Q: What does rVV10 give for a sheet of AlBiSe in P21/m (2 layers)?
A: The cleavage energy is 0.33 J/m^2.

Task: estimate the r2SCAN result for tetragonal Li2MgTiO4 (100) in I-4m2 (10.1 Å thick film).
Answer: valence band maximum below the vacuum level 5.88 eV

Q: What does PBEsol give for monoclinic MgAuBiTe3 in P21/m?
A: The bulk modulus K is 33 GPa.

Task: estimate the PET-OMat-S (machine-learned potential) result for the (001) surface of CoNi2 in I41/amd (5.2 Å film).
Answer: E_surf 2.63 J/m^2

Task: estimate the PBEsol result for tetragonal Sc3HfCu2 (110) in P4mm (4.5 Å thick film).
Answer: magnetization M 0.08 μB/atom

Q: What does r2SCAN give for a neutral Ga vacancy (site 1 of 4) in Y2ScGa9 in P4/mmm (24-atom cell)?
A: The avg. 1NN radial relaxation around the defect (+ outward, − inward) is -0.054 Å and the displacement d_max of the most displaced host atom is 0.259 Å.

Task: estimate the optPBE-vdW result for a film, in (110) orientation, of LaCu2SnSb (~9 Å thick ({100} of the parent tetragonal lattice), outermost Cu replaced by Zn).
Answer: density of states within about 0.2 eV of the Fermi energy 0.277 states/eV per atom

Task: estimate the r2SCAN result for selenium substituting for arsenic (SeAs) in hexagonal SrAuAs in P63/mmc (substitution level 1/8).
Answer: substitutional energy 0.09 eV

Task: estimate the HSE06+D3(BJ) result for an isolated sheet of orthorhombic Fe2NiTe2 in Ibam (1-layer).
Answer: magnetization M 1.56 μB/atom

Q: What does PBEsol give for titanium substituting for molybdenum (TiMo) in A15 Mo3Ge (substitution level 1/24)?
A: The density of states within about 0.4 eV of the Fermi energy is 0.490 states/eV per atom.

Task: estimate the SevenNet-0 (machine-learned potential) result for RhCo8 in I4/mmm.
Answer: formation energy 0.00 eV/atom

Q: What does HSE06 give for Ga substituting for In in InAl3As2Sb2 in Cm (1 in 4)?
A: The calculated widest DOS gap near the Fermi level E_F is 1.253 eV and the calculated electronic gap between occupied and empty levels is 1.253 eV.